DFT-PBE predicts that NiWMo2 in Cmm2 (-1.6% uniaxial strain along [100]) has a density of states within about 0.2 eV of the Fermi level of 0.761 states/eV per atom, a mean Fermi velocity of 4.705 10⁵ m/s, an energy relative to the unstrained cell of 2.373 meV/atom and a uniaxial stress, positive in tension of -3.520 GPa.
PW91 predicts that ordered Ta0.5Nb0.5C in P4/mmm has a density of states within about 0.2 eV of the Fermi level of 0.340 states/eV per atom and a mean Fermi velocity of 8.416 10⁵ m/s.
DFT-PBEsol gives AgHgClBr in P3m1 a density of states within about 0.2 eV of the Fermi level of 0.878 states/eV per atom and a mean Fermi velocity of 1.575 10⁵ m/s.
DFT (LDA) predicts that TaP in P-6m2 has a density of states within about 0.2 eV of the Fermi level of 0.156 states/eV per atom and a mean Fermi velocity of 4.038 10⁵ m/s.